Q: What does DFT (r2SCAN) give for Cd3Hg2Te5 [Imm2]?
A: The volume is 35.3 Å³ per atom.

Task: estimate the PET-OMat-S (machine-learned potential) result for TaNiCuZn [F-43m].
Answer: volume 13.5 Å³ per atom

Q: What does r²SCAN+SOC give for monoclinic Hg3AsClI2 [Pm]?
A: The volume is 33.5 Å³ per atom.

Task: estimate the DFT (PBEsol) result for monoclinic PbSi3C6 [Cm] (at 10 GPa).
Answer: volume 10.2 Å³ per atom

Task: estimate the BEEF-vdW result for hexagonal CuSrSi [P63/mmc].
Answer: volume 23.2 Å³ per atom

Task: estimate the DFT (r2SCAN) result for monoclinic PbSi3 [C2/m].
Answer: volume 24.3 Å³ per atom

Task: estimate the DFT (PBEsol) result for Pt10SnGe [P-1].
Answer: volume 15.4 Å³ per atom

Q: What does DFT (r2SCAN) give for tetragonal Au4Ti [I4/m] (+0.75% strain applied along the [100] axis)?
A: The volume is 17.0 Å³ per atom.

Task: estimate the DFT (r2SCAN) result for cubic RaRbF6 [Pm-3].
Answer: volume 17.5 Å³ per atom

Q: What does DFT (r2SCAN) give for rhombohedral AuPd2RhMg4 [R-3m] (+1% strain applied along the [0001] axis)?
A: The volume is 15.9 Å³ per atom.

Q: What does optB86b-vdW give for tetragonal InAu2Pd [P4/mmm]?
A: The volume is 17.5 Å³ per atom.

Task: estimate the DFT (r2SCAN) result for orthorhombic GaZn2PdBa [Imm2] (at 2 GPa).
Answer: volume 21.0 Å³ per atom